RPBE run on C54 TiSi2 in Fddd finished: density of states within about 0.2 eV of the Fermi energy = 0.373 states/eV per atom